Computed values

At the r2SCAN+rVV10 level, the reaction MoCl5 → MoCl4* + Cl* at a full inhibitor layer of pyridine (bound by pyridine → pyridine*; 2.5 per nm²), less one molecule per cell, on clean (0001) facet of Ru (surface cell area 1.57 nm²) shows a Bader charge on the reacting Ru atom in the transition state of 0.12 e, a Bader charge on the reacting Mo atom in the transition state of 1.45 e and a Bader charge on the reacting Cl atom in the transition state of -0.55 e.